{"formula": "Sc-doped polar orthorhombic (Pca2_1) ZrO₂ with Sc on 6.25% of cation sites, compensating vacancies on 1.56% and uncompensated vacancies on 3.12% of the O sites", "case": "stress-free, one Zr₃₀Sc₂O₆₁ SQS, homogeneous ferroelectric reversal along the tetragonal-mediated path", "xc": "r2SCAN", "remark": "not checked against measurements; probably an upper bound", "polarisation switching barrier [meV per formula unit]": 30.7}
{"formula": "NbSi2", "sg": "P6222", "case": "C40 structure, in shear on (0001) along [-12-10], other stresses relaxed", "xc": "PBEsol", "remark": "not checked against measurements", "shear strain (engineering) at peak stress [%]": 21}
{"formula": "monoclinic HfO2", "sg": "P21/c", "case": "F on O's site next to Sc on Hf's site, charge +1, spin 1/2, on the O site with 3 Hf at a mean 2.08 Å, about C1 symmetry, nucleus: O with 1 Sc at 2.16 Å and 2 Hf at 2.17 to 2.23 Å, with the most spin", "xc": "r2SCAN on HSE06 geometries", "remark": "in a test radical the isotropic part was over 25% off the all-electron value", "a_iso(¹⁷O) [MHz]": -76.7, "¹⁷O dipolar hyperfine coupling T (A∥ = a_iso + 2T) [MHz]": -99.3}
{"formula": "amorphous In-Zn-O with In:Zn = 2:1", "case": "O atom (neighbours Zn at 2.16 Å (which has 4 O), In at 2.26 Å (6 O), In at 2.32 Å (6 O), In at 2.32 Å (6 O)), quenched, defect-free, sample ID 6, 1 eV broadening applied, energy calibrant: measured ZnO peak", "xc": "r2SCAN with a full core hole", "remark": "not checked against measurements; a learned potential made the glass", "cross section at the 1st of 3 maxima in the O K-edge NEXAFS spectrum [Mb]": 1.05, "peak absorption cross section at the oxygen K edge (2nd peak out of 3) [Mb]": 0.77, "O K-edge XAS peak height (absolute cross section, 3rd of 3 peaks) [Mb]": 0.36}
{"formula": "β-Si₃N₄(0001) with surface densities of 6.0 nm⁻² for NH₂ and 6.0 nm⁻² for NH", "case": "band of the Si-N stretch of NH2 bonded to Hf and Si (4 modes per cell) at the reacting site after the step N-H* + HfCl4 → N-HfCl3* + HCl, A_cell = 1.5 nm²", "xc": "r2SCAN+rVV10", "remark": "such values missed their lab check in r2SCAN+rVV10; the product may have lower forms", "intensity-weighted mean harmonic frequency [cm^-1]": 803, "harmonic frequency with H replaced by D [cm^-1]": 785}
{"formula": "amorphous form of Ga₂O₃", "case": "O atom (of a hydroxyl; neighbours Ga at 1.87 Å (which has 4 O), Ga at 1.98 Å (5 O); H at 0.967 Å; 0.97 Å from the defect) at interstitial H (charge +1; as a hydroxyl; nearest metals Ga at 2.4 Å, Ga at 2.4 Å, Ga at 2.8 Å, Ga at 3.0 Å and Ga at 3.3 Å)", "xc": "LAK on r2SCAN geometries", "remark": "such values missed their lab check; a learned potential made the glass", "¹⁷O quadrupolar coupling constant C_Q [MHz]": 7.11, "quadrupolar asymmetry parameter ηQ": 0.85}
{"formula": "Mg/Hf co-doped rocksalt Al₀.₇₅Sc₀.₂₅N with 4.17% Mg and 4.17% Hf on the cation sites", "case": "fully relaxed, single Al₃₂Sc₁₂Hf₂Mg₂N₄₈ SQS", "xc": "r2SCAN", "remark": "not checked against measurements", "unit-cell parameter a [Å]": 4.214}
{"formula": "MgO", "sg": "Fm-3m", "case": "Ag on Mg's site, charge 0, spin 1/2, about D4h symmetry, nucleus: Ag with 6 O at 2.14 to 2.26 Å, part of the defect and with the most spin", "xc": "HSE06", "atomic spin population (Voronoi partitioning) [electrons]": 0.505, "PAW-sphere s spin population of the atom [electrons]": -0.004, "p-projected spin magnetization within the atom's PAW sphere [electrons]": -0.005, "d-projected spin magnetization within the atom's PAW sphere [electrons]": 0.526}
{"formula": "aqueous oxidation of the Ge-Ge bond of Ge(OGeH3)(GeH3)2-GeH3 (a cluster model of germanium under its native oxide) by HO2⁻", "case": "1 M etchant, +3 explicit H2O, multi-step oxidation", "xc": "LC-ωPBE-D3(BJ)/SMD//B3LYP-D4", "remark": "this method missed its lab check", "Gibbs energy change ΔG for forming the prereaction complex from the separated reactants at 25 °C [kJ/mol]": 15.3, "relative Gibbs energy of the intermediate adduct (25 °C, separated reactants taken as zero) [kJ/mol]": 17.1, "relative Gibbs energy of TS2 at 25 °C (forming Ge–O, breaking Ge–Ge and O–O, separated reactants = 0) [kJ/mol]": 106.2, "Gibbs free energy change from the separated reactants to the product complex at 25 °C [kJ/mol]": -343.3}
{"formula": "amorphous InGaZnO4 (cooled at 3 K/ps)", "case": "O atom (bonded to 1 In, 1 Ga and 1 Zn; 2.36 Å from the defect) at interstitial H (charge -1; as H on metal; nearest metals Zn at 1.6 Å, Ga at 1.7 Å, Zn at 3.0 Å, Ga at 3.2 Å and In at 3.3 Å)", "xc": "HSE06 on r2SCAN geometries", "remark": "such values missed their lab check; a learned potential made the glass; usually not the lowest form at this charge", "¹⁷O quadrupolar coupling constant C_Q [MHz]": 3.93}
{"formula": "bare TiN(100)", "case": "N atom (in C4H10N; bonded to 2 C, and to Ti of the surface) of the adsorbed product of the step SiH2(NEt2)2 → SiH2(NEt2)* + NEt2*, coverage 0.86 per nm²", "xc": "r2SCAN+rVV10", "remark": "the program warned about the relaxation's electronic state; the product may have lower forms", "shortest N–C bond length [Å]": 1.44, "max. N-C bond distance [Å]": 1.45, "adsorbate–substrate bond distance d(N–Ti) [Å]": 1.98, "vertical distance above the highest heavy atom of the adsorbate-free surface [Å]": 2.1}
{"formula": "α-cristobalite SiO2(101) with 4.9 single silanols per nm²", "case": "reaction O-AlMe(OH)* + H2O → O-Al(OH)2* + CH4 (co-reactant's ligand exchange; following O-H* + AlMe3 → O-AlMe2* + CH4 and then O-AlMe2* + H2O → O-AlMe(OH)* + CH4; the grafted Al is bonded to one O and one OH of the surface), 1.63 nm² cell", "xc": "HSE06-D3(BJ)//r2SCAN+rVV10 with a CCSD(T) cluster correction", "remark": "not checked against measurements", "energy of the separated products relative to the separated reactants [eV]": -1.39, "reaction energy ΔEr before product desorption, referenced to the separated reactants [eV]": -1.55, "energy of desorption of the volatile reaction product [eV]": 0.16}